Simulation summary

ordered Fe2Se0.5S2.5 (C2)
functional: SevenNet-0 (machine-learned potential)
remark: doubtful: it relaxed to a cell whose proportions differ from the given one's by over 8%
cell volume per atom: 14.4 A^3/atom

Mo1 Pt12 W2 (I4/m)
functional: PET-MAD-S 1.6 (machine-learned potential)
cell volume per atom: 15.2 A^3/atom